{"compound": "MgZnO2", "space_group": "P-6m2", "system": "(11-20) surface, 7.0 Å film", "method": "r²SCAN", "EA [eV]": 3.1}
{"compound": "ordered In0.6Al0.4P0.2As0.8", "space_group": "R3m", "system": "(11-20) face, 6.3-Å-thick slab", "method": "PBEsol", "EA [eV]": 4.6}
{"compound": "wurtzite BP", "space_group": "P63mc", "system": "(11-20) surface, 9.5 Å film", "method": "PBE+D3(BJ)", "EA [eV]": 4.3}
{"compound": "Bi2 Se1 Te2", "space_group": "R-3m", "system": "isolated sheet, 2L", "method": "PBE0@PBE", "EA [eV]": 4.3}
{"compound": "ordered Hf0.5Zr0.5O2", "system": "isolated sheet", "method": "optB88-vdW", "EA [eV]": 3.6}
{"compound": "Bi1 Sb1 Te3", "system": "selenium substituting for tellurium (Se_Te) (next to 2 Bi and 1 Sb) in a sheet, substitution level 1/12", "method": "PBEsol", "remark": "doubtful", "EA [eV]": 4.4}
{"compound": "ordered Hf0.5Ti0.5O2", "space_group": "P2_1", "system": "(100) face, 14.6-Å-thick slab", "method": "PW91", "EA [eV]": 5.0}
{"compound": "MgHgZnS3", "space_group": "P3m1", "system": "(11-20) surface, 4.0 Å film", "method": "RPBE+U", "EA [eV]": 3.4}
{"compound": "C2 Pd1 Rb2", "space_group": "P-3m1", "system": "(11-20) face, 10.9-Å-thick slab", "method": "r²SCAN", "EA [eV]": 1.0}
{"compound": "orthorhombic MgSiN2", "space_group": "Pna21", "system": "(010) surface, 6.5 Å film", "method": "optB88-vdW", "EA [eV]": 2.8}
{"compound": "InGa3P4", "space_group": "Cm", "system": "(010) surface, 3.9 Å film", "method": "PBE+D3(BJ)", "EA [eV]": 3.7}
{"compound": "Al2 N1 P1", "space_group": "R3m", "system": "(11-20) face, 3.5-Å-thick slab", "method": "LDA", "EA [eV]": 3.2}
{"compound": "Bi1 Te2 Tl1", "space_group": "R-3m", "system": "(10-10) face, 7.9-Å-thick slab", "method": "WC", "EA [eV]": 4.4}
{"compound": "Ge1 O4 Ti1", "space_group": "Cmmm", "system": "(010) face, 13.0-Å-thick slab", "method": "r²SCAN", "EA [eV]": 6.4}
{"compound": "Ba1 Cd2 Sb2", "space_group": "P-3m1", "system": "(10-11) face, 3.7-Å-thick slab", "method": "PBEsol", "EA [eV]": 3.4}
{"compound": "HfSnO4", "space_group": "C2/m", "system": "(110) surface, 11.3 Å film", "method": "r²SCAN+rVV10", "EA [eV]": 4.8}
{"compound": "SnGeO4", "space_group": "Cmmm", "system": "(010) surface, 13.3 Å film", "method": "PBEsol", "EA [eV]": 6.7}
{"compound": "ordered Sn0.5Ge0.5", "space_group": "P6_3mc", "system": "(10-10) face, d_slab = 3.7 Å, hydrogen termination", "method": "PBEsol", "EA [eV]": 3.5}
{"compound": "MgCdO2", "space_group": "P4/mmm", "system": "(110) surface, 6.9 Å film", "method": "PBE", "EA [eV]": 3.8}
{"compound": "Cs2 F6 Na1 Sc1", "space_group": "Fm-3m", "system": "(110) face, 9.1-Å-thick slab", "method": "rSCAN", "EA [eV]": 1.3}
{"compound": "O2 Si1", "system": "slab cut parallel to the (0001) plane, thickness ≈ 7 Å", "method": "PBE", "EA [eV]": 4.9}
{"compound": "BaAu2PbO4", "space_group": "C2/m", "system": "(010) surface, 9.5 Å film", "method": "r²SCAN", "EA [eV]": 4.7}
{"compound": "ordered Sc0.5Al0.5N", "space_group": "C2/m", "system": "(010) face, 4.5-Å-thick slab", "method": "PW91", "EA [eV]": 3.4}
{"compound": "Al1 Ga1 O3", "space_group": "R3c", "system": "(11-20) face, 9.9-Å-thick slab", "method": "PBE", "EA [eV]": 4.9}